Task: estimate the r2SCAN+rVV10 result for zinc blende BeO with Mg on 25% of the cation sites (stress-free, one quasi-random Be36Mg12O48 cell).
Answer: cell volume divided by the number of cation sites 15.82 Å^3